{"compound": "gallium arsenide (GaAs)", "space_group": "P63/mmc", "system": "(11-20) facet, thickness t = 3.8 Å", "method": "DFT (PBE)", "average nearest-neighbor distance ⟨d_NN⟩ [angstrom]": 2.632, "film thickness measured between the outermost atomic centers [angstrom]": 2.569, "minimum distance between any two atoms [angstrom]": 2.631}
{"compound": "NaCuAs", "space_group": "P63/mmc", "system": "neutral Cu-on-As antisite (CuAs), relative to the pure elements, supercell of 24 atoms", "method": "r2SCAN meta-GGA", "remark": "doubtful: it includes the strain energy of another functional's geometry", "defect formation energy [eV]": 2.15}
{"compound": "TaNbO5", "space_group": "P-1", "method": "r2SCAN meta-GGA", "remark": "doubtful: it includes the strain energy of another functional's geometry", "mixing energy relative to Nb2O5 and Ta2O5 in the C2/c structure [meV per atom]": 1.607}
{"compound": "TiWAl6", "space_group": "C2/m", "system": "neutral W-on-Al antisite (WAl) (next to 8 Al, 1 Ti and 3 W), 24-site supercell", "method": "DFT (PBEsol)", "D(E) averaged from about 0.4 eV below to about 0.4 eV above E_F [states/eV per atom]": 0.488}
{"compound": "Al3As2Sb", "space_group": "Imm2", "system": "(0 1 0) facet, thickness t = 6.3 Å", "method": "PW91", "work function Φ [eV]": 4.95}
{"compound": "NbRu3Al2", "space_group": "Cmmm", "method": "PET-OMat-S (machine-learned potential)", "remark": "without LO-TO splitting", "highest-frequency Γ mode without LO–TO splitting [cm-1]": 329}
{"compound": "RuCoAl2", "space_group": "P21", "method": "DFT-LDA", "minimum distance between any two atoms [angstrom]": 2.345}
{"compound": "GaAl4PSb4", "space_group": "R3m", "method": "MACE-MPA-0+D3(BJ) (machine-learned potential)", "remark": "without LO-TO splitting", "highest-frequency Γ mode without LO–TO splitting [cm-1]": 398}